When a nitrogen vacancy defect in Sr₃BiN (Pm3̄m) (growth conditions most conducive to defect formation) is calculated with r²SCAN+rVV10 with HSE06 band edges (remark: further charges may be stable), the defect formation energy at the valence band maximum (q = +3) is -1.50 eV and the defect formation energy at the valence band maximum (q = +2) is -1.66 eV.

When Li on Cd's site in Mg3CdTe4 (P-43m) is calculated with r²SCAN+rVV10 with HSE06 band edges (remark: further charges may be stable), the ε(0/1-) − E_v is 0.59 eV and the E_c − ε(0/1-) is 2.17 eV.

We ran DFT-r2SCAN on the (101) facet of CaNi₂Si₂ (I4/mmm) (half a layer of Ca termination above Ni) and found that its E_surf is 1.50 J/m^2.

We ran DD-RSH-CAM on hydrogen at an interstitial site in Ga₄As₃P (P4̄3m) and found that its ε(1+/1-) − E_v is 1.15 eV and its E_c − ε(1+/1-) is 0.66 eV.

We ran DFT-HSE06 on a random alloy of Bi4Ge0.7Sn0.3Te7 (P-3m1) and found that its theoretical band-gap energy is 0.90 eV.

We ran r²SCAN+U on the (10-12) surface of Ba3Cr2MoO9 (P63/mmc) (ending in half a plane of Ba over BaO2) and found that its magnetization integrated within the sphere around each topmost Cr atom is 2.16 μ_B.

When GePSe (Pnna) is calculated with r²SCAN+rVV10, the geometric thickness of one layer (without vdW radii) is 3.51 Å, the basal spacing of the crystal is 5.97 Å and the minimum interlayer atom–atom distance is 3.56 Å.

When F on Se's site in Sc2SeS2 (Immm) is calculated with r²SCAN with HSE06 band edges, the ε(1+/0) − E_v is 2.11 eV and the E_c − ε(1+/0) is 0.02 eV.

We ran DFT-r2SCAN on migration of the fluorine interstitial in ZrSiO₄ (I4₁/amd) (zircon-type, q = +1) (remark: At the highest saddle the closed shell isn't the lowest electronic state) and found that its migration barrier height along [0 1 0] is 1.71 eV and its upper-bound estimate of the three-dimensional migration energy barrier is 1.87 eV.

When the (100) facet of Ga₂AlN₃ (Imm2) (Ga₂AlN₃ termination above Ga₂AlN₃) is calculated with DFT-r2SCAN, the theoretical surface gap is 2.48 eV.

When a defect pair of oxygen-site nitrogen and hafnium-site yttrium in hafnon (HfSiO₄) is calculated with DFT-r2SCAN (remark: the host may rearrange around N_O–Y_Hf(+1)), the association energy (N_O²⁺ + Y_Hf¹⁻ -> (N_O-Y_Hf)¹⁺, positive = bound) is 0.79 eV.

We ran DFT-HSE06 on F on O's site next to interstitial N in monoclinic HfO2 (P21/c) (remark: F_O–N_i(-2) can rearrange into a lower defect; F_O–N_i can rearrange into a lower defect; N_i(-3) can rearrange into a lower defect; the host may rearrange around N_i(-3); N_i can rearrange into a lower defect) and found that its association energy (n-type limit, E_F = E_c, positive = bound) is 1.29 eV.

When a defect pair of oxygen-site carbon and zirconium-site yttrium in monoclinic ZrO₂ is calculated with DFT-r2SCAN (remark: C_O–Y_Zr(+5) may not be converged), the metastable ε(5+/4+) − E_v is 2.34 eV.

When the (010) facet of Ti₄N₃ (Cmmm) (Ti₂N termination above Ti₂N₂) is calculated with DFT-r2SCAN, the electron work function is 3.65 eV.

When the (100) facet of MgCu4Sn-type YMgNi₄ (half a layer of Mg termination above 2 Ni) is calculated with DFT-r2SCAN, the mean in-plane tensile surface stress is 1.3 N/m.

When lanthanum-site magnesium in La₃CuGeSe₇ (P6₃) is calculated with r²SCAN+rVV10 with HSE06 band edges (remark: further charges may be stable), the ε(0/1-) − E_v is 0.39 eV and the E_c − ε(0/1-) is 1.76 eV.